DFT results

transition-state theory on r2SCAN+rVV10 (no better than guessing on published processes) predicts that the initial uptake of tricarbonyl(trimethylenemethane)ruthenium after the inhibitor butylphosphonic acid (100 Pa; a full layer wherever it stays) on bare Ru(0001) surface relative to amorphous TiO₂ with 4.1 OH nm⁻² (precursor at 10 Pa) (remark: this method missed its lab check on sticking probabilities; first steps on ideal surfaces, not a film's selectivity; one patch of a glass that a learned potential made; this approach missed its lab check on selectivity; uptake on Ru(0001) is rough; uptake on TiO2 may be too high) has a log10 of the uptake rate on Ru(0001) over that on TiO2 (150 °C) of -56.3 and a log10 of the uptake rate on Ru(0001) over that on TiO2 (250 °C) of -45.6.